With r2SCAN, we obtain for SnZr₃O [#63] a mean atomic volume of 18.2 Å³/atom.
With r2SCAN+rVV10, we obtain for Ta3O6N [Cm] a mean atomic volume of 13.7 Å³/atom.
With HSE06, we obtain for WMgSrBaO₆ [#216] a calculated Eg (direct) of 4.41 eV.
Calculations on Sb₂SeS₂ [#166] with r2SCAN's bands fitted to HSE06's (with spin-orbit coupling) yield a HSE06+SOC band gap of the bands used of 0.56 eV.
Calculations on Sc₃P₂Te [#194] with r2SCAN yield an intraband plasma energy at the r2SCAN level of 3.02 eV, a r2SCAN resistivity of a square wire of width 8 nm at room temperature of 26.7 μΩ-cm, a phonon contribution to the resistivity at 77 K (Ziman formula, r2SCAN meta-GGA) of 1.74 μΩ-cm, a τ_Drude (300 K, r2SCAN) of 28.8 fs, a phonon-limited (1/ρ)(dρ/dT) at room temperature of 0.399 % per K and a resistivity anisotropy ρ_max/ρ_min (r2SCAN) of 51.96.
With r2SCAN+rVV10, we obtain for Ga5As3Te3 [Pmm2] a D_calc of 5.53 g/cm³, an energy above the lowest-energy combination of other phases of 17 meV per atom and a cohesive energy of the solid of 3.29 eV atom⁻¹.
With r2SCAN, we obtain for Cd₁₁Sr₃ [#71] a D_calc of 6.84 g/cm³, an energy above the lowest-energy combination of other phases of -15 meV per atom, a cohesive energy of the solid of 1.53 eV atom⁻¹ and a density of states at the Fermi level of 0.42 per eV per atom.
Calculations on Sc3InS6 [R3] with r2SCAN+rVV10, averaged at 300 K yield an avg. mh* of 0.86 m_0.